{"compound": "rubidium magnesium tungsten nitride (RbMgWN₃)", "space_group": "#63", "system": "(110) surface", "method": "r2SCAN+rVV10", "specific surface energy [J/m2]": 1.00}
{"compound": "Ge₃K₂Sr₁₄Te₉", "space_group": "#146", "system": "(101̄0) surface", "method": "r2SCAN+rVV10", "specific surface energy [J/m2]": 0.61}
{"compound": "Ca₄GeTe₂", "space_group": "#122", "system": "(101) surface", "method": "r2SCAN+rVV10", "specific surface energy [J/m2]": 0.75}
{"compound": "scandium iodide (ScI₂)", "space_group": "#164", "system": "(101̄3) surface", "method": "r2SCAN+D4", "specific surface energy [J/m2]": 0.22}
{"compound": "indium titanium tantalum oxide (InTiTaO₆)", "space_group": "#149", "system": "(101̄1) surface", "method": "DFT (r2SCAN)", "specific surface energy [J/m2]": 0.91}
{"compound": "intermetallic Ba₅NiBi₃", "space_group": "#193", "system": "(112̄2) surface", "method": "DFT (r2SCAN)", "specific surface energy [J/m2]": 0.42}
{"compound": "NaSc2HfTaN5", "space_group": "Cm", "system": "(101) surface", "method": "DFT (r2SCAN)", "specific surface energy [J/m2]": 1.20}
{"compound": "cobalt tantalum selenide (Co₂Ta₄Se₁₃)", "space_group": "#12", "system": "(201̄) surface, no spin", "method": "r2SCAN+rVV10", "specific surface energy [J/m2]": 0.18}
{"compound": "manganese carbide (Mn₂C)", "space_group": "#141", "system": "(100) surface", "method": "DFT (r2SCAN)", "specific surface energy [J/m2]": 1.51}
{"compound": "Cl₅CuNd₆O₁₃W₂", "space_group": "#2", "system": "(11̄0) surface", "method": "r2SCAN+rVV10", "specific surface energy [J/m2]": 0.81}
{"compound": "Ag₂O₇S₂", "space_group": "#15", "system": "(201̄) surface", "method": "r2SCAN+rVV10", "specific surface energy [J/m2]": 0.46}
{"compound": "BeN₄SiSnZn", "space_group": "#82", "system": "(110) surface", "method": "DFT (r2SCAN)", "specific surface energy [J/m2]": 2.10}
{"compound": "VRe2", "space_group": "I4/mmm", "system": "(213) surface", "method": "DFT (r2SCAN)", "specific surface energy [J/m2]": 3.54}
{"compound": "palladium gallium silicide (Pd₂GaSi)", "space_group": "#4", "system": "(010) surface", "method": "DFT (r2SCAN)", "specific surface energy [J/m2]": 0.97}
{"compound": "intermetallic Tm₃Pt₃Ga₈", "space_group": "#71", "system": "(110) surface", "method": "DFT (r2SCAN)", "specific surface energy [J/m2]": 1.43}
{"compound": "AlBiO₆SrTi", "space_group": "#146", "system": "(011̄2) surface", "method": "DFT (r2SCAN)", "specific surface energy [J/m2]": 1.14}